Q: What does PET-MAD-S 1.6 (machine-learned potential) give for ordered Si0.5Ge0.5 (P-3m1, No. 164)?
A: The elastic constant C44 is 42.17 GPa.

Q: What does SevenNet-l3i5 (machine-learned potential) give for Ba2PbSnO6 (barium lead tin oxide) (P4/mmm, No. 123)?
A: The elastic constant C44 is 66.17 GPa, the Poisson's ratio (Hill average) is 0.244, the longitudinal speed of sound in a polycrystal is 5.343 km/s, the transverse speed of sound in a polycrystal is 3.111 km/s and the elastic Debye temperature is 410.9 K.